| formula | space group | functional | largest atom-resolved magnetic moment [μB] | magnetisation μ_0M [T] | energy by which FM order is favored over the best competing order [meV per magnetic atom] |
|---|---|---|---|---|---|
| triclinic Li3Ni5O10 | P1, triclinic | r2SCAN+U | 1.65 | 0.00 | -2 |